Calculated properties

Li₄Mg₂HgGa (P4̄m2, #115) | r²SCAN | Hg quadrupolar coupling constant CQ (absolute value): 44.2 MHz | highest nuclear quadrupole resonance frequency of mercury: 22.1 MHz
NiIr (R3̄m, #166) | r²SCAN | Ir quadrupolar coupling constant CQ (absolute value): 111 MHz | highest nuclear quadrupole resonance frequency of iridium: 55.4 MHz
MgPd₄Au (Cmmm, #65) | r²SCAN | Au quadrupolar coupling constant CQ (absolute value): 172 MHz | highest nuclear quadrupole resonance frequency of gold: 86.8 MHz
Rb₃IrF₈ (P6₃mc, #186) | r²SCAN | Ir quadrupolar coupling constant CQ (absolute value): 850 MHz | highest nuclear quadrupole resonance frequency of iridium: 425 MHz
Ti₃IrAl₂C (Fd3̄m, #227) | r²SCAN | Ir quadrupolar coupling constant CQ (absolute value): 297 MHz | highest nuclear quadrupole resonance frequency of iridium: 149 MHz
Ir₂AuIn₄ (R3̄m, #166) | r²SCAN | Au quadrupolar coupling constant CQ (absolute value): 602 MHz | highest nuclear quadrupole resonance frequency of gold: 301 MHz
ScAu (P2₁/m, #11) | r²SCAN | Au quadrupolar coupling constant CQ (absolute value): 325 MHz | highest nuclear quadrupole resonance frequency of gold: 162 MHz
BaMg₂Zn (R3m, #160) | r²SCAN | Zn quadrupolar coupling constant CQ (absolute value): 13.4 MHz | highest nuclear quadrupole resonance frequency of zinc: 4.02 MHz
ZrPd₆Au (P4/mmm, #123) | r²SCAN | Au quadrupolar coupling constant CQ (absolute value): 21.5 MHz | highest nuclear quadrupole resonance frequency of gold: 10.7 MHz
Hf₄CoAuP₂ (Pm, #6) | r²SCAN | Au quadrupolar coupling constant CQ (absolute value): 373 MHz | highest nuclear quadrupole resonance frequency of gold: 212 MHz
Pt₅ZnGe (P4/mmm, #123) | r²SCAN | Ge quadrupolar coupling constant CQ (absolute value): 0.808 MHz | highest nuclear quadrupole resonance frequency of germanium: 0.135 MHz
Ca₂PtIrO₆ (C2/m, #12) | r²SCAN | Ir quadrupolar coupling constant CQ (absolute value): 384 MHz | highest nuclear quadrupole resonance frequency of iridium: 216 MHz
Sr₂PdPt₄Si₃ (P4̄m2, #115) | r²SCAN | Pd quadrupolar coupling constant CQ (absolute value): 5.12 MHz | highest nuclear quadrupole resonance frequency of palladium: 1.54 MHz
NaAu(CN3S2)2·3H2O (P-1) | r²SCAN+rVV10 | Au quadrupolar coupling constant CQ (absolute value): 686 MHz | highest nuclear quadrupole resonance frequency of gold: 347 MHz
Ba₂Pt₃AuSi₄ (P4̄m2, #115) | r²SCAN | Au quadrupolar coupling constant CQ (absolute value): 93.2 MHz | highest nuclear quadrupole resonance frequency of gold: 46.6 MHz
Ta₈Nb₂Au (C2/m, #12) | r²SCAN | Au quadrupolar coupling constant CQ (absolute value): 320 MHz | highest nuclear quadrupole resonance frequency of gold: 161 MHz